compound	symmetry	case	functional	relative change in the (100) interplanar spacing [%]
Ti3VO8	C222	-2.25% biaxial strain in the (100) plane	DFT-r2SCAN	1.975
tetragonal Ca-Zn-In compound CaZn3In	#107	under biaxial strain of +1% in the (100) plane	DFT-r2SCAN	-1.101
orthorhombic mercuric chloride	#62	under biaxial strain of +4.5% in the (100) plane	HSE06+D3	-2.024
KNaTa2O6	Amm2	+1.5% biaxial strain in the (100) plane	DFT-PBEsol	-0.675